Calculated properties

DD-r2SCAN predicts that Ru_{Si} in c-Si (most stable configuration of each charge state) has a principal value of the isotropic elastic dipole tensor, P, for q = 0 (positive = expansive) of -1.7 eV.